Computed values

Within r²SCAN, tetragonal Al3CuPd3Pt (#99) ((100) plane strained biaxially by -1.2%) is found to have a density of states within about 0.2 eV of the Fermi energy of 0.317 states/eV per atom and a direction-averaged in-plane stress σ_ip (positive for tension) of -0.528 GPa.